First-principles data

Task: estimate the PBE0-D3(BJ)/SMD//B3LYP-D4 result for the hydrolysis of the Si–C bond of SiF₃-CH₃ (a low-k organosilicate cluster model) in aqueous solution (in neat water with 4 additional explicit waters, associative route) (remark: this method missed its lab check).
Answer: Gibbs energy barrier at 25 °C (largest rise from the reactants or any minimum reached first) 148.2 kJ/mol and log10 of the Eyring rate per bond in s⁻¹ (25 °C, in pure water) -13.2

Task: estimate the transition-state theory with Eckart tunneling on r2SCAN-D4//ωB97X-D3(BJ) result for the gas-phase protolysis ZrCl4 + HI → ZrCl3I + HCl (remark: the same calculation in ωB97M-V missed its lab check on rates).
Answer: log10 of the rate constant in cm³ molecule⁻¹ s⁻¹ (100 °C, high-pressure limit) -16.1, log10 of the rate constant in cm³ molecule⁻¹ s⁻¹ (200 °C, high-pressure limit) -15.3, log10 of the rate constant in cm³ molecule⁻¹ s⁻¹ (300 °C, high-pressure limit) -14.8 and log10 of the rate constant in cm³ molecule⁻¹ s⁻¹ (400 °C, high-pressure limit) -14.4

Q: What does GGA-PBEsol give for B2 IrAl [Pm-3m] (remark: not checked against measurements)?
A: The electron-phonon coupling constant λ is 0.0975, the transport electron-phonon coupling constant λ_tr is 0.0659 and the logarithmic average phonon energy ω_log is 15.5 meV.

Q: What does harmonic transition-state theory on optB88-vdW//rev-vdW-DF2 give for the I-transfer step from adsorbed SiH₂I to the Mo(111) surface, SiH₂I* → SiH₂* + I* (remark: the same calculation in rev-vdW-DF2 missed its lab check on barriers; no saddle, as the path falls straight to the products; a reactant or product has no intact minimum)?
A: The log10 of the backward rate constant in s⁻¹ (300 °C, per site at unit coverages) is 0.8.

Q: What does r²SCAN give for monoclinic (P21/c) Hf0.5Zr0.5O2 with Sc on 6.25% of the cation sites and Ta on 6.25% of the cation sites (stress-free, one quasi-random Hf14Zr14Sc2Ta2O64 cell) (remark: not checked against measurements)?
A: The energy relative to the polar Pca21 phase is -56.1 meV per formula unit.

Task: estimate the r2SCAN+rVV10 result for monoclinic (P21/c) Hf0.5Zr0.5O2 with Mg on 3.12% of the cation sites and compensating vacancies on 1.56% of the O sites (clamped to the polar phase's (001) plane at +1% biaxial strain, in its own lowest orientation, one quasi-random Zr16Hf15MgO63 cell).
Answer: effective coordination number of O 3.4 and mean bond length of O 2.138 Å

Q: What does ωB97X-D3(BJ) give for the pre-reactive complex for HfI₄ + SiH₃NHSiH₃ → Hf(N(SiH₃)₂)I3 + HI (gas phase) (singlet; second reactant: a molecular model of an imide bridge; surface modeled: silicon nitride)?
A: The Hf-I distance (bond that the reaction breaks) is 2.75 Å, the Hf-I Mayer bond order (bond that the reaction breaks) is 1.05, the H-N distance (bond that the reaction breaks) is 1.02 Å, the H-N Mayer bond order (bond that the reaction breaks) is 0.88, the Hf-N distance (bond that the reaction forms) is 2.35 Å and the Hf-N Mayer bond order (bond that the reaction forms) is 0.40.

Task: estimate the r2SCAN + T-matrix and Boltzmann transport result for Cr on Mg's site in MgO [Fm-3m] (charge +1, 3 unpaired electrons, no free-carrier scattering, 1e20 defects/cm³) (remark: this method missed its lab check on dopants that give free carriers; the defect's scattering is probably a little low; leaves out scattering by the defect's spin or reorientation).
Answer: lattice thermal conductivity at 300 K (with only the defect's force-constant change) 50.6 W/(m K)

Task: estimate the transition-state theory on r2SCAN+rVV10 result for the reaction O-H* + HfCp(NMe2)3 → O-Hf(C5H5)(NMe2)2* + HNMe2 (HfCp(NMe2)3 = (cyclopentadienyl)tris(dimethylamido)hafnium) at a full inhibitor layer of aniline (bound by aniline + OH* → C6H6N* + H2O; 4.2 per nm²) on amorphous HfO2 with 6.7 OH per nm² (1.19 nm² cell, gas at 10 Pa) (remark: not checked against measurements; a surface atom is drawn up, over an unknown barrier; an unconfirmed saddle; one patch of a glass that a learned potential made; with estimated vibrations).
Answer: Arrhenius activation energy of the reaction from the adsorbed state (250 °C) 2.33 eV, log10 of the prefactor of the reaction from the adsorbed state in s⁻¹ (250 °C) 8.1, log10 of the rate constant of the reaction from the adsorbed state in s⁻¹ (250 °C) -14.4 and log10 of the reaction probability per collision (250 °C) -27.6

Q: What does r2SCAN + spin-orbit coupling give for NbNiP [Pnma] (r2SCAN structure, axes b < a < c)?
A: The ballistic conductance per area (across the (001) plane) is 0.187 ×10¹⁵ S/m², the ballistic conductance per area (across the (100) plane) is 0.167 ×10¹⁵ S/m², the ballistic conductance per area (across the (010) plane) is 0.169 ×10¹⁵ S/m², the ballistic conductance per area (across the (110) plane) is 0.173 ×10¹⁵ S/m², the ballistic conductance per area (across the (101) plane) is 0.185 ×10¹⁵ S/m² and the ballistic conductance per area (across the (011) plane) is 0.175 ×10¹⁵ S/m².

Task: estimate the rev-vdW-DF2 result for solid C3H6Cl6Ge3 (SMILES [Cl][Ge]1([Cl])[CH2][Ge]([Cl])([Cl])[CH2][Ge]([Cl])([Cl])[CH2]1) (molecular solid, P-1, 2 f.u. per primitive cell, assumed isostructural with the silicon analogue).
Answer: mean Ge-Cl bond length 2.172 Å, mean Ge-C bond length 1.954 Å, shortest intermolecular Cl-H contact 2.81 Å, shortest intermolecular Cl-Cl contact 3.49 Å and shortest intermolecular Ge-Cl contact 4.10 Å

Q: What does rev-vdW-DF2 give for a layer of atomic F on the Al/Sc-terminated Al3Sc(111) surface (θ_F = 10.3 atoms/nm²) (remark: this method missed its lab check on pure metals; metastable, as a structure with a displaced host atom lies lower)?
A: The mean adsorption energy per F atom (F taken from gaseous HF minus ½ H2, negative if exothermic) is -1.79 eV.

Task: estimate the GGA-PBEsol result for Er-doped anatase TiO₂ with 2 Er substituting for Ti and 1 oxygen vacancy per 12 formula units (most stable of the configurations tested, unstressed, P1 space group, axes in the ideal anatase setting with a ≤ b) (remark: not checked against measurements).
Answer: lattice constant a 3.782 Å, lattice constant b 3.882 Å, lattice constant c 9.989 Å, volume per formula unit 36.65 Å³ and largest deviation of a cell angle from 90° 0.5 degrees

Task: estimate the RPBE//r2SCAN+rVV10 result for the etch step H(g) → H (on the site's own Si), with the surface's Ge-Si (the named bond) parted (the first reaction of H• near the Si-Ge back bond of (*Ge)(*Si)(*SiH)SiH; Ge in place of one of the site's Si neighbours) on Si(100) 2×1 with both atoms of every dimer bearing one H (simulation cell with a 1.18 nm² cross-section parallel to the surface) (remark: not checked against measurements).
Answer: reaction energy (from the separated reactants to the product) -1.03 eV

Q: What does r2SCAN+rVV10 give for C₂H₂ adsorbate on a hydroxylated TiO₂(001) anatase surface with a terminal OH coverage of 4.7 per nm² (molecular adsorption, coverage 0.78 nm⁻²) (remark: not checked against measurements; the real surface's reconstruction is left out)?
A: The adsorption energy (negative if bound) is -0.36 eV.

Q: What does scalar-relativistic ωB97M-V give for a neutral Sr atom interacting with a neutral Hf atom in vacuum (vs. Ecm, classical scattering on the repulsive part of V(r), lowest state found) (remark: not checked against measurements)?
A: The momentum-transfer cross section (at 100 eV) is 5.13 Å², the momentum-transfer cross section (at 300 eV) is 3.24 Å², the momentum-transfer cross section (at 1000 eV) is 1.81 Å² and the momentum-transfer cross section (at 3000 eV) is 1.01 Å².

Q: What does HSE06 give for N_O in amorphous In-Ga-Zn-O (In:Ga:Zn = 2:1:3) (on O site, pre-defect bond distances 1.87 Å to Ga and 1.97/2.02/2.20 Å to Zn) (remark: a learned potential made the glass; not checked against measurements, and a related check on crystals missed; one site in one model)?
A: The transition level above valence band (+1/-1) is 1.47 eV.

Q: What does r²SCAN give for a Zn atom (bonded to 4 O; 3.73 Å from the defect) at an O vacancy (charge +2; the missing O was bonded to 1 In and 3 Zn; nearest metals In at 2.1 Å, Zn at 2.3 Å, Zn at 2.7 Å, Zn at 3.1 Å and Zn at 3.2 Å) in a-In-Zn-O (cation ratio In:Zn = 1:3) (remark: such values missed their lab check; a learned potential made the glass)?
A: The quadrupole coupling C_Q of ⁶⁷Zn is 25.8 MHz and the field-gradient asymmetry η is 0.84.

Q: What does HSE06-D3(BJ)//r2SCAN+rVV10 give for the etch step (*Si)SiH3 + *Ge-H → *Si + *Ge + SiH4(g) (SiH4 leaving, with a neighbour's H; once the site has reacted with 2 H2) on H-terminated Si₀.₅Ge₀.₅(100)-(2×1) with one H per dimer atom (Si center with initial d(Si–H) = 1.48, 1.48, 1.49 Å and d(Si–Si) = 2.35 Å, breaking the 2.35 Å bond, cell area 1.22 nm²) (remark: its k-points omit Γ, so the gap may be too wide; one random arrangement of the alloy)?
A: The computed gap of the thin slab with its surface states (before the step) is 2.20 eV, the highest occupied level of the slab (before the step, relative to vacuum) is -5.31 eV, the lowest unoccupied level of the slab (before the step, relative to vacuum) is -3.11 eV and the computed gap of the thin slab with its surface states (at the transition state) is 0.92 eV.

Task: estimate the transition-state theory on HSE06-D3(BJ)//r2SCAN+rVV10 result for the reaction WCl5 → WCl4* + Cl* on a-SiO₂ with a surface OH coverage of 4.1 per nm² (in-plane cell area 1.45 nm², pressure of the gas 10 Pa) (remark: r2SCAN+rVV10 missed its lab check on sticking probabilities; one patch of a glass that a learned potential made; the slab has a lower form; with estimated vibrations).
Answer: log10 of the net rate per site in s⁻¹, ignoring competing reactions (150 °C) -22.9, log10 of the net rate per site in s⁻¹, ignoring competing reactions (250 °C) -18.6, log10 of the net rate per site in s⁻¹, ignoring competing reactions (350 °C) -15.6 and log10 of the net rate per site in s⁻¹, ignoring competing reactions (450 °C) -13.5

Task: estimate the r2SCAN-D4//ωB97X-D3(BJ) result for the reactant adduct in the vapor-phase ligand-exchange step IrCl₃ + BH₃ → IrHCl₂ + BH₂Cl (S = 1) (remark: not checked against measurements; strong spin-orbit coupling is left out).
Answer: enthalpy at 298 K relative to the separated reactants -156.6 kJ/mol

Q: What does HSE06 on r2SCAN+rVV10 geometries give for α-PbO2-type TiO2 with 1 La for Ti and 1 Ta for Ti in 16 formula units (lowest arrangement found, stress-free, space group P1) (remark: not checked against measurements; the α-PbO2-type cell is partly reconstructed; the α-PbO2-type cell's phonons weren't tested)?
A: The computed band gap is 4.25 eV.

Task: estimate the r2SCAN-D4//ωB97X-D3(BJ) result for the gas-phase dissociation BiMe3 → BiMe2 + CH3 (remark: not checked against measurements).
Answer: bond dissociation energy at 0 K 1.98 eV

Q: What does B2GP-PLYP-D3(BJ)//ωB97X-D3(BJ) give for gaseous ReO3Cl (name: chlorotrioxorhenium) (remark: not checked against measurements; spin-contaminated)?
A: The vertical ionization energy is 12.70 eV.

Q: What does r2SCAN+rVV10 give for TiCl₄ on the bare rhenium (0001) surface (molecular adsorption, coverage 0.95 nm⁻²) (remark: this method missed its lab check)?
A: The adsorption energy (negative if bound) is -3.16 eV.

Task: estimate the RPBE result for substitutional lithium (Li_Ni) in fcc Ni (remark: this method missed its lab check).
Answer: change in formation energy at a hydrostatic volume change of -1.5% -1 meV, change in formation energy at a hydrostatic volume change of +1.5% -4 meV, change in formation energy at -2% biaxial strain in the (111) plane -9 meV, change in formation energy at +2% biaxial strain in the (111) plane -14 meV, change in formation energy at -1% strain under uniaxial stress along [100] -1 meV and change in formation energy at +1% strain under uniaxial stress along [100] -1 meV

Q: What does PBEsol ΔSCF on r2SCAN+rVV10 geometries give for a Cl atom (bonded to Zr, and to Al of the surface) of intact adsorbed ZrCl4 on amorphous Al₂O₃ surface at a coverage of 7.2 OH per nm² (surface coverage 0.90 nm⁻²) (remark: not checked against measurements; one small patch, and a learned potential made the glass; the surface is metastable, as it has a lower form; a bond of the surface opens)?
A: The core-level Cl 2p3/2 binding-energy shift (relative to Cl bonded to Zr in gaseous ZrCl4) is -2.36 eV.

Q: What does r2SCAN+rVV10//rev-vdW-DF2 give for the elementary step cyclo[CCHCHCHCH]* + O* -> cyclo[CCCHCHCH]* + OH* on the Ru(10-11) surface (remark: the same calculation in rev-vdW-DF2 missed its lab check)?
A: The activation barrier from the separately adsorbed reactants is 1.62 eV.

Q: What does ωB97M-V//ωB97X-D3(BJ) give for the gas-phase ligand exchange Al(CH3CH(CH3)O)(CH3)2 + Zn(C2H5)2 → Al(C2H5)(CH3)2 + Zn(CH3CH(CH3)O)(C2H5) (remark: not checked against measurements)?
A: The reaction enthalpy at 298 K is 78.1 kJ/mol, the Gibbs energy of reaction at 100 °C and 1 bar is 76.9 kJ/mol, the Gibbs energy of reaction at 200 °C and 1 bar is 76.7 kJ/mol, the Gibbs energy of reaction at 300 °C and 1 bar is 76.4 kJ/mol and the Gibbs energy of reaction at 400 °C and 1 bar is 76.1 kJ/mol.

Q: What does r2SCAN+rVV10//rev-vdW-DF2 give for the surface reaction CHCHC_ads → CHC_ads + CH_ads over Ir(111) (remark: the same calculation in rev-vdW-DF2 missed its lab check)?
A: The activation barrier from the adsorbed reactant is 1.32 eV.

Task: estimate the rev-vdW-DF2//r2SCAN+rVV10 result for the reaction F(g) → F(surface) on F-covered TiN(100) at a coverage of 11.2 F atoms/nm², starting from the clean surface (simulation cell with a 0.71 nm² cross-section parallel to the surface) (remark: not checked against measurements; the slab may be too thin).
Answer: mean reaction energy (from zero up to this coverage) -5.17 eV

Q: What does LDA give for polar orthorhombic (Pca21) ZrO2 with Sc on 3.12% of the cation sites and Ta on 3.12% of the cation sites (stress-free, one quasi-random Zr30ScTaO64 cell, lowest unconstrained path found for polarization reversal in 32 formula units) (remark: not checked against measurements)?
A: The switching barrier is 33.8 meV per formula unit.